Simulation summary

Q: What does HSE06-D3(BJ)//r²SCAN+rVV10 give for the reaction N2H4 → NHNH2* + H* (dissociative adsorption) on m-ZrO2(-111) surface, adsorbate-free (A_cell = 1.33 nm²) (remark: r2SCAN+rVV10 missed its lab check on barriers; a higher saddle may lie on the way)?
A: The activation energy Ea measured from the adsorbed state is 0.94 eV, the barrier height measured from the separated reactants is -0.93 eV and the reverse barrier height is 0.23 eV.

Task: estimate the r2SCAN meta-GGA result for a Ga atom (bonded to 4 O; 2.58 Å from the defect) at interstitial H (charge +1; as a hydroxyl; nearest metals Zn at 2.5 Å, Ga at 2.5 Å, Ga at 2.5 Å, Ga at 2.6 Å and Zn at 2.8 Å) in amorphous Ga-Zn oxide (Ga:Zn = 1:1) (remark: such values missed their lab check; a learned potential made the glass; includes a lasting rearrangement of the glass).
Answer: NQCC C_Q for Ga-71 8.9 MHz and quadrupolar asymmetry 0.80

Q: What does RPBE on rescaled r²SCAN geometries give for one additional Cl atom incorporated in an amorphous W2N matrix (in one cell, at the most stable site, with nearby atoms W 2.54, W 2.56, W 2.63, N 2.79, N 2.82, W 3.00, W 3.13, W 3.17 Å away, without zero-point energy) (remark: not checked against measurements; the glass itself settled at a site, which makes this unsure; a cell of the glass isn't fully settled; a most stable site has a host atom moved to another place, and a lower one may have been missed; a learned potential made the glass)?
A: The E_sol (most stable site, per atom, vs. Cl2 gas) is 0.05 eV.

Q: What does LAK on r²SCAN geometries give for an H atom (of a hydroxyl; nearest O at 1.013 and 1.56 Å; its O has In at 2.25 Å (which has 5 O), In at 2.28 Å (6 O), In at 2.36 Å (7 O)) at interstitial H (charge -1; as a hydroxyl; nearest metals In at 2.5 Å, In at 2.5 Å, In at 2.6 Å, In at 2.8 Å and In at 3.2 Å) in amorphous In-Ga-O with In:Ga = 3:1 (remark: such values missed their lab check, which had only other elements; a learned potential made the glass; metals trap two of the electrons, and in HSE06 such forms are almost never as stable as charge +1; includes a lasting rearrangement of the glass)?
A: The ²H C_Q is 0.157 MHz and the quadrupolar asymmetry is 0.09.

Task: estimate the HSE06 on r²SCAN+rVV10 geometries result for the 180° DW on (11-20) in wurtzite-type AgI (inversion domain boundary of armchair type, -3% equibiaxial strain ⊥ c) (remark: not checked against measurements; the cell's two walls may interact; the functionals may have ended in unlike forms of the wall; a lower form on the path isn't counted).
Answer: domain wall energy 69.4 mJ/m²

Task: estimate the binary-encounter-Bethe (BEB) theory on G0W0 levels//ωB97X-D3(BJ) result for gaseous AlBr3(SMe2) (name: tribromo(dimethyl sulfide)aluminium) (remark: not checked against measurements).
Answer: total ionization cross section at an incident electron energy of 100 eV 23.9 Å², total ionization cross section at an incident electron energy of 200 eV 17.9 Å², total ionization cross section at an incident electron energy of 500 eV 10.0 Å² and total ionization cross section at an incident electron energy of 1000 eV 5.95 Å²

Q: What does PBEsol on HSE06 geometries give for the F-Zr pair (F_O–Zr_Hf) in monoclinic hafnium dioxide (P21/c, monoclinic) (charge 0, spin 1/2, on the O site with 3 Hf at a mean 2.08 Å, about C1 symmetry, nucleus: Hf with 7 O at 2.06 to 2.24 Å, 3.36 Å from the atom with the most spin)?
A: The atomic spin population (Voronoi partitioning) is 0.076 electrons.

Task: estimate the r²SCAN+rVV10 result for interstitial H near the interface of amorphous HfO2 on monolayer WSe2 (5.6 Å into the amorphous HfO2 from interface 2, bonded to 1 O at charge +1, bonded to 3 Hf at charge -1) (remark: one site in one model; one charge is only metastable; the same calculation in HSE06 missed its lab check).
Answer: (+1/0) charge transition level above the VBM of monolayer WSe2 3.03 eV and (0/-1) charge transition level above the VBM of monolayer WSe2 -0.40 eV

Task: estimate the B3LYP-D4/C-PCM with no outer waters result for [Ni(C5H7O2)2(H2O)2] in water (octahedral, triplet, ligand bound by 4 carbonyl O; ligand, in any protonation state: acetylacetonate).
Answer: highest ν_harm 3830 cm-1

Q: What does rev-vdW-DF2 give for Ni(cyclo[CCHCHCHCH])Cp adsorbed on Ni/Si-terminated NiSi(010) (axes b < a < c) (remark: this method missed its lab check; an adsorbate's ring lies on the surface, and has nearly left its metal)?
A: The reaction energy of formation from solid nickel, gaseous CH4 and gaseous H2 is 9.48 eV.

Q: What does rev-vdW-DF2 give for Hf(NH2)Br3(a) → Hf(NH2)Br2(a) + Br(a) on HfN(100)-Hf/N (remark: this method missed its lab check)?
A: The Ea from the adsorbed reactant is 0.94 eV.

Q: What does PBEsol ΔSCF on r²SCAN+rVV10 geometries give for a C atom (in C9H17N2O3Ti; bonded to H, 2 C and Ti) of the adsorbed product of the step O-Ti(C5H5)(NMe2)2* + O3 → O-Ti(NMe2)2(C5H5O3)* (earlier: TiCp(NMe2)3 binds at O-H and loses NMe2 as HNMe2) on α-cristobalite SiO2(101) with 4.9 single silanols per nm² (coverage 0.61 per nm²) (remark: not checked against measurements; the product may have lower forms)?
A: The core-level C 1s binding-energy shift (relative to C bonded to H, 2 C and Ti in gaseous TiCp(NMe2)3) is -0.26 eV.

Q: What does ωB97M-V//ωB97X-D3(BJ) give for gaseous Re(SiH2Cl)Cl4 (remark: the singlet is spin-contaminated, so the true gap may be twice this; strong spin-orbit coupling is left out)?
A: The ES − ET is 31.5 kJ/mol.

Task: estimate the HSE06 hybrid DFT result for Re on the Ga site (Re_Ga) in CuAu-I ordered In0.5Ga0.5As (P-4m2, tetragonal) (net spin moment: 1 μB for charge +1, 0 μB for charge 0).
Answer: generalized coordinate change ΔQ, charge states +1/0 1.17 amu^½ Å and maximum displacement of any atom between the q = +1 and q = 0 geometries 0.03 Å

Q: What does DD-PBE0 on HSE06 geometries give for the F-N pair (F_O–N_O) in α-aluminium oxide (R-3c, rhombohedral) (charge +1, spin 1/2, about C1 symmetry, nucleus: N with 4 Al at 1.88 to 2.10 Å, part of the defect and with the most spin)?
A: The isotropic hyperfine parameter A_iso of ¹⁴N is 21.3 MHz, the ¹⁴N dipolar HFCC A_dip (A∥ = A_iso + 2A_dip) is 38.8 MHz, the ¹⁴N quadrupole coupling constant e²qQ/h is 6.08 MHz and the atomic spin population (Voronoi partitioning) is 0.828 electrons.

Q: What does LAK with a full core hole on r²SCAN geometries give for an O atom (of a hydroxyl; neighbours Zn at 2.01 Å (which has 4 O), In at 2.21 Å (5 O), Zn at 2.23 Å (4 O); H at 0.971 Å; 0.97 Å from the defect) at interstitial H (charge +1; as a hydroxyl; nearest metals Zn at 2.4 Å, In at 2.5 Å, Zn at 2.6 Å, Ga at 2.8 Å and Zn at 3.5 Å) in amorphous phase of In-Ga-Zn-O with 1:3:2 cation stoichiometry (remark: such values missed their lab check; a learned potential made the glass)?
A: The E_onset(with defect) − E_onset(without defect) for the same atom's O K-edge absorption is 2.26 eV and the O K-edge XAS centroid shift vs. the same atom in the defect-free structure is 0.80 eV.

Q: What does PBEsol on HSE06 geometries give for Nb on the Ga site (Nb_Ga) in wurtzite gallium mononitride (charge +1, spin 1/2, about C1 symmetry, nucleus: Ga with 4 N at 1.93 to 1.96 Å, 3.28 Å from the atom with the most spin, the higher in isotropic coupling's size of 2 such)?
A: The CQ(⁶⁹Ga) is 10.3 MHz and the atomic spin population (Voronoi partitioning) is 0.013 electrons.

Task: estimate the GGA-PBEsol result for randomly placed Ti atoms on Ta sites in Ta (Im-3m) (6.0 per 100 lattice sites).
Answer: density of states at the Fermi level 1.3 states/(eV atom)

Task: estimate the r2SCAN meta-GGA result for a Zn atom (bonded to 4 O; 3.15 Å from the defect) at two interstitial H from a split H2 (charge 0; as one H on metal and a hydroxyl; the metals nearest to either H are Zn at 1.6 Å, Zn at 1.7 Å, Zn at 2.5 Å, Zn at 2.5 Å and In at 2.7 Å) in amorphous In-Zn-O with In:Zn = 1:3 (remark: such values missed their lab check; a learned potential made the glass; includes a lasting rearrangement of the glass).
Answer: ⁶⁷Zn NMR quadrupolar coupling parameter C_Q -12.4 MHz and quadrupolar asymmetry 0.53

Task: estimate the r²SCAN+rVV10 on rev-vdW-DF2 geometries result for an ordered monolayer of the carboxylic acid C12H25NO2 (R-COOH → RCOO* + ½ H2, R = 11-aminoundecyl) on clean Co(0001) single-crystal surface (4.76 molecules per square nanometre, with 1 in the computational cell) (remark: this kind of calculation missed its lab check; such changes were mostly too negative).
Answer: change in work function after coating (Δφ) -2.54 eV

Task: estimate the HSE06 ΔSCF on r²SCAN+rVV10 geometries result for a C atom (in C8H24N4Ta; bonded to 3 H and N; C-N 1.48 Å; one of 6 alike) of reacted Ta(NMe2)5 (split into C8H24N4Ta (on Al and N) and C2H6N (on Al)) on bare AlN(10-10) surface (areal coverage of 0.59 per square nanometer) (remark: its lab check passed, but had no case like this; other products may be lower).
Answer: C 1s binding energy (referenced to the vacuum level of the adsorbate-free surface, calibrated to one measured line) 291.23 eV

Q: What does RPBE//rev-vdW-DF2 give for N2H4* on C6H6-precovered Mo(110), 1.1 C6H6 nm⁻² (slab cell with a surface area of 1.75 nm²) (remark: the same calculation in rev-vdW-DF2 missed its lab check on clean surfaces)?
A: The ΔE_ads (negative for stable adsorption) is -0.63 eV.

Q: What does r2SCAN meta-GGA give for a (311) slab of ruthenium monoaluminide (RuAl) (Pm-3m, cubic) (slab thickness 16.2 Å, surface cell 1×1, ions relaxed, plane spacing d = 0.45 Å at the cut, as-cut terminations Ru and Al, Ru side, Ru atom at depth 1.39 Å (outermost atom at 0)) (remark: r2SCAN probably overstates the clean faces' magnetism)?
A: The z − z_bulk (z along the outward surface normal) is 0.15 Å, the magnitude of the lateral shift from the unrelaxed bulk position is 0.14 Å, the net Bader charge is -2.19 e, the shortest Ru-Al interatomic distance is 2.442 Å and the local magnetic moment is 0.00 μB.

Task: estimate the ωB97M-V/C-PCM//B3LYP-D4 result for the aqueous oxidation of the Si-Ge bond of Si(GeH3)3-GeH3 (a cluster model of SiGe) by H2O2 with HF (3 further explicit waters, etchant at 1 mol/L, its parts already together, one-step oxidation) (remark: this method missed its lab check; the change with temperature is unreliable; ωB97M-V's barriers for Ge and SiGe are far above those from measured etch rates).
Answer: log10 of the reaction rate per bond in 1/s from the Eyring equation at 80 °C with the preassociated etchant complex at 1 M -11.8